Calculated properties

According to HSE06-D3(BJ)//r2SCAN+rVV10, the reaction H* + H* → H2(g) (recombinative desorption; both atoms leave one Ge atom) with both atoms from the first of two neighbouring top atoms that aren't dimerised (GeH-H and GeH-H) on H-covered Si(001)-2×1, with its top two layers of Ge (2.36 nm² simulation cell) (remark: r2SCAN+rVV10 missed its lab check on barriers) has a forward reaction barrier, Ea,fwd of 1.73 eV and a reverse barrier from the adsorbed products of 0.70 eV.

According to RPBE//r2SCAN+rVV10, the etch step (*Si)(*SiH)2SiH + H2O(g) → (*SiH)2SiH(OH) + *SiH (H2O breaking the Si-Si back bond) on Si(110), with one H on each top Si atom (1.25 nm² cell) (remark: r2SCAN+rVV10 missed its lab check on barriers) has an activation barrier relative to the adsorbed reactants of 1.69 eV, a TS energy relative to isolated reactants of 1.73 eV, an energy barrier for the reverse reaction of 1.56 eV and an Ea,overall (largest value of later-state energy minus earlier-state energy) of 1.73 eV.

At the r2SCAN+rVV10 level, the reaction Mo(NMe2)3* + H2 → MoH(NMe2)2* + HNMe2 on amorphous Si3N4 with 4.3 NH2 and 4.3 NH per nm², carrying the product of N-H* + Mo(NMe2)4 → N-Mo(NMe2)3* + HNMe2 (1.16 nm² periodic slab model) (remark: not checked against measurements; its edge-sharing tetrahedra may be unusually reactive; one patch of a glass that a learned potential made; the reference surface relaxed to a lower form; the slab has a lower form) shows an activation energy from the adsorbed state of 1.04 eV, an ETS relative to the separated reactants of 0.89 eV and an overall reaction energy, separated reactants to separated products (annealed surface) of 0.81 eV.

According to r2SCAN+rVV10, the reaction Ga-O-H* + HfCl4 → Ga-O-HfCl3* + HCl (next cycle's ligand exchange; following O-H* + GaMe3 → O-GaMe2* + CH4 and then O-GaMe2* + H2O → O-GaMe(OH)* + CH4 and then O-GaMe(OH)* + H2O → O-Ga(OH)2* + CH4; the grafted Ga is bonded to one O and one OH of the surface) on low-cristobalite SiO2(101) with 4.9 single silanol groups per square nanometre (1.63 nm² simulation cell) (remark: this method missed its lab check on barriers) has an activation barrier relative to the adsorbed state of 1.05 eV, an ETS relative to separated reactants of -0.73 eV, a reverse barrier from the adsorbed products of 0.01 eV and an overall energy barrier including desorption (largest rise from any state to a later one) of 1.37 eV.

According to r2SCAN+rVV10, the reaction SiH3* → SiH2* + H* (further dissociation; following SiH4 → SiH3* + H*; the grafted Si is bonded to three Mo of the surface) on Mo(110) clean surface (1.12 nm² simulation cell) (remark: not checked against measurements; no saddle was found) has a forward barrier from the beginning of the reaction path of 0.00 eV.